Simulation summary

When decohesion at a (100) layer of interstitial hydrogen atoms in Fe (elemental iron) [No. 229] (1 H per 4 primitive in-plane unit cells (planar density 3.22 × 10¹⁴ cm⁻²), electrically neutral cell, fracture plane between layers initially 1.39 Å apart) is calculated with GGA-PBEsol (remark: not checked against measurements), the change in rigid work of separation per H atom relative to the pure crystal is -0.52 eV, the peak tensile stress in unrelaxed cleavage is 39.4 GPa and the relative change in cohesive strength (peak traction) vs. the pure crystal is -4.0 %.

We ran LAK ΔSCF on r2SCAN geometries on an O atom (neighbours Zn at 1.90 Å (which has 4 O), Zn at 1.98 Å (4 O), Zn at 2.00 Å (4 O), In at 2.13 Å (5 O)) in amorphous InZnO_x (In/Zn = 1/1) (defect-free, melt-quenched sample 7) (remark: not checked against measurements; a learned potential made the glass) and found that its XPS chemical shift ΔE$_{b}$ of the O 1s level relative to its mean in the defect-free film is 0.04 eV.

When the band of the O-H stretch of weakly hydrogen-bonded OH bonded to two Al (the lower in wavenumber of 2 such; one mode per cell) at the reacting site before the step O-SiMe3* + Al2Me6 → O-Al2Me5* + SiMe4 (earlier: SiMe3(NMe2) binds at O-H and loses NMe2 as HNMe2) on hydroxylated α-Al2O3(0001), with 15.3 bridging OH per nm² (1.4 nm² cell) is calculated with GGA-PBEsol (remark: such values missed their lab check in r2SCAN+rVV10), the harmonic normal-mode frequency is 3716 cm⁻¹.

When polar orthorhombic (Pca21) HfO2 with Ce on 6.25% of the cation sites ((001) film at +3% biaxial strain, one quasi-random Hf30Ce2O64 cell, uniform polarization reversal with oxygen crossing the cation planes, through Pbcm) is calculated with r2SCAN+rVV10, the volume per cation site at the transition state is 33.66 Å3 and the calculated energy gap (at the transition state) is 1.77 eV.

When a neutral Al atom on C's site in H-terminated diamond(001)-(2×1) (A = 1.01 nm² per surface cell) is calculated with HSE06-D3(BJ)//r2SCAN+rVV10 (remark: r2SCAN+rVV10 missed its lab check), the ΔE(9→2), negative when favorable is -3.36 eV, the E(layer 3, between dimer rows) − E(layer 9) is -2.42 eV, the E(layer 4, between dimer rows) − E(layer 9) is -1.38 eV, the ΔE(9→4) under a dimer row, negative when favorable is 1.18 eV, the energy of the atom in the sixth layer relative to the ninth layer is -0.04 eV and the E$_{seg}$ (layer 9 → layer 1), with that site's H released as ½ H$_{2}$(g), negative if favorable is -3.89 eV.

When the band of the twist of CH2 bonded to C and N (one mode per cell) at the reacting site after the step Ge-H* + Hf(NEtMe)4 → Ge-NEtMe* + HfH(NEtMe)3 on Ge(100)-(2×1), with one H on each dimer atom (1.3 nm² cell) is calculated with rev-vdW-DF2 (remark: not checked against measurements; the product may have lower forms), the out-of-plane IR intensity per cell is 0.1 km/mol.

We ran BEEF-vdW on rev-vdW-DF2 geometries on an ordered monolayer of the sulfonic acid C18H38O3S (R-SO3H → RSO3* + ½ H2, R = octadecyl) on bare W(110) (4.72 molecules per nm², 1 per cell) (remark: not checked against measurements) and found that its reaction energy per molecule relative to the uncoated surface and gas-phase molecules (negative = favorable) is -3.30 eV and its work function Φ of the uncoated substrate is 5.07 eV.

When gaseous Fe(C2Me2)(CO)4 (name: (2-butyne)tetracarbonyliron) is calculated with B2GP-PLYP-D3(BJ)//ωB97X-D3(BJ) (remark: not checked against measurements; spin-contaminated), the VDE (fragmented anion, loosely held together) is 2.49 eV.